Simulation summary

| compound | symmetry | case | functional | result |
|---|---|---|---|---|
| Ge3Te2O12 | R-3 | - | HSE06 | computed min. direct gap 4.14 eV; computed electronic band gap E_g with SOC included 4.09 eV; theoretical density 4.59 g/cm3; E_compound − E_competing phases 18 meV/atom |
| LiZn8GaSe9S | Pm | nonmagnetic calculation | r2SCAN+rVV10 | theoretical density 5.02 g/cm3; cohesive energy E_c 3.13 eV atom⁻¹ |
| alpha-zirconium tungstate | - | (110)-oriented surface | r2SCAN | surface energy per unit area 0.66 J/m2 |
| YBi22MoAs8Te24 | Cm | - | HSE06 | computed band gap 0.39 eV |
| Ba3Pt2Bi7 | P2/m | (11-3)-oriented surface | r2SCAN+rVV10 | surface energy per unit area 0.53 J/m2 |
| Zr7Ni2As8 | Pm | (001)-oriented surface, nonmagnetic calculation | r2SCAN | surface energy per unit area 1.09 J/m2 |
| Sn(SO4)F2 | P21/c | - | r2SCAN+rVV10 | theoretical density 3.88 g/cm3; E_compound − E_competing phases 31 meV/atom; cohesive energy E_c 4.30 eV atom⁻¹ |
| As15Te2S16Br15 | P1 | - | HSE06+D3 | volume 24.4 A^3/atom |
| Li2Cu2Mg2PH4Br9 | P1 | - | HSE06 | computed min. direct gap 3.81 eV |
| tin triphosphide | R-3m | - | r2SCAN+rVV10 | magnetic moment 0.00 μB/atom |
| Cd14TiTe16 | P-42m | - | r2SCAN+rVV10 | shear elastic modulus 12 GPa; elastic modulus (E) 34 GPa |
| HgCd3Se4 | P-43m | - | HSE06 | computed min. direct gap 1.06 eV; computed electronic band gap E_g with SOC included 0.93 eV |